Calculated properties

When La4ZnCdAs8 (I-42m) is calculated with PBEsol, the formation energy is -0.9 eV/atom.
We ran PBEsol on SnPbGe4Si10 (Amm2) and found that its strong-absorption onset (α = 10 μm⁻¹) is 1.696 eV, its power reflection coefficient at 589 nm is 48.91 %, its n at 589 nm is 5.316, its extinction coefficient κ (λ = 589 nm) is 1.314, its n at 193 nm is 0.772 and its extinction coefficient κ (λ = 193 nm) is 2.418.
We ran r²SCAN+rVV10 on TlInF3 (I4/mmm) and found that its hole effective mass (harmonic mean over directions) is 2.821 mₑ.
We ran HSE06 on V_{Ti}^{0} (next to 2 Al and 10 Ti) in Ti7Al (Fm-3m) (32-atom cell, Ti-rich growth conditions) (remark: doubtful: it includes the strain energy of another functional's geometry) and found that its formation energy is 2.2 eV.
We ran OFR2 on the (010) face of Ir3Zn2Ga (Cmmm) (film thickness 12.7 Å) (remark: doubtful: it includes the strain energy of another functional's geometry) and found that its surface energy is 2.1 J/m2.
When the (10-10) surface of Pd2Bi (P-62m) (6.7 Å film) is calculated with r²SCAN+SOC (remark: doubtful: it includes the strain energy of another functional's geometry), the surface energy is 0.9 J/m2.
We ran r²SCAN on Au_{Cd} (next to 3 O) in Cd3O2S (Cc) (1 of 18 replaced) and found that its cell length a is 6.537 Å, its lattice parameter b is 11.28 Å, its cell length c is 6.523 Å and its per-atom volume change ΔV/V_0 is 0.006 %.
When the (10-10) face of MgCd2Se3 (P-3m1) (film thickness 10.3 Å) is calculated with r²SCAN, the surface energy is 0.8 J/m2.
We ran AM05 on V_{O}^{0} (site 1 of 3) in langasite Ba3Fe3Si2TaO14 (46-atom simulation cell) (remark: not the ground state) and found that its net spin magnetization integrated over the cell is 30 μ_B and its largest local spin magnetic moment μ_spin is 3.955 μ_B.
We ran PBEsol on the (11-20) surface of In3Cu2Co2Sb3 (P3m1) (4.1 Å film) and found that its near-Fermi-level density of states (DOS, window half-width ≈ 0.2 eV) is 0.759 states/eV per atom.
When Y4Rh2Au (R-3m) is calculated with PET-MAD-S 1.6 (machine-learned potential), the polycrystalline shear modulus in the Voigt-Reuss-Hill approximation is 18.08 GPa, the VRH-averaged elastic modulus E is 50.23 GPa, the elastic stiffness constant C11 is 97.36 GPa, the elastic stiffness constant C12 is 66.51 GPa, the elastic stiffness constant C13 is 65.74 GPa and the elastic stiffness constant C33 is 90.35 GPa.
When N_{i}^{0} in CaAu6Zn6 (P6/mmm) (39-atom simulation cell) is calculated with PBEsol, the near-Fermi-level density of states (DOS, window half-width ≈ 0.4 eV) is 0.310 states/eV per atom.
We ran PBEsol on V_{Fe}^{0} in SrFeO2Cl (C2/m) (30-atom supercell, referenced to the pure elements) (remark: not the ground state) and found that its formation energy is 1.7 eV.
We ran PBEsol on the (100) face of FeCoPtNi (I-4m2) (film thickness 7.3 Å) and found that its net magnetization is 1.5 Bohr magnetons per atom.
We ran r²SCAN-L on P_{Te} in Zr6AlTe2 (P31m) (1 of 6 replaced) and found that its near-Fermi-level density of states (DOS, window half-width ≈ 0.4 eV) is 0.694 states/eV per atom.
We ran BEEF-vdW on Mn3Co2IrSi6 (C2/m) and found that its V/N is 11 Å^3/atom.
We ran r²SCAN on the (001) face of VGe2O6 (C2/c) (film thickness 10.4 Å) and found that its surface energy is 1.3 J/m2.
When Sn_{Bi} in Bi2MnNiO6 (P21/c) (1 of 8 replaced) is calculated with r²SCAN, the net spin magnetization integrated over the cell is 21 μ_B and the largest local spin magnetic moment μ_spin is 3.439 μ_B.
When the (010) face of AgGa2Al3 (C2/m) (film thickness 13.0 Å) is calculated with LDA (remark: doubtful: it includes the strain energy of another functional's geometry), the surface energy is 1.0 J/m2.
When S_{Ag}^{0} in BaLaAgS3 (P21/m) (24-atom simulation cell) is calculated with r²SCAN, the net spin magnetization integrated over the cell is 1 μ_B and the largest local spin magnetic moment μ_spin is 0.237 μ_B.
We ran HSE12 on the (110) face of Sr4RhAg2 (C2/m) (film thickness 4.4 Å) (remark: doubtful: it includes the strain energy of another functional's geometry) and found that its surface energy is 0.5 J/m2.
When H_{i}^{0} in ZrNbMoN3 (P-3m1) (48-atom simulation cell) is calculated with HSE06, the near-Fermi-level density of states (DOS, window half-width ≈ 0.4 eV) is 0.299 states/eV per atom.
We ran LDA on CrCoPt2 (P4/mmm) (remark: doubtful) and found that its net magnetization is 0.3 Bohr magnetons per atom.
We ran GFN1-xTB (tight binding) on Mo6BiSe8 (R-3) and found that its near-Fermi-level density of states (DOS, window half-width ≈ 0.4 eV) is 0.905 states/eV per atom.